Computed values

When RbNa<sub>2</sub>MnF<sub>5</sub> in P4/mbm, No. 127 is calculated with PBE+U, the net magnetic moment μ is 0.6 μB/atom. We ran PBE+U on LiNiVO<sub>4</sub> in Imma, No. 74 and found that its net magnetic moment μ is 0.0 μB/atom.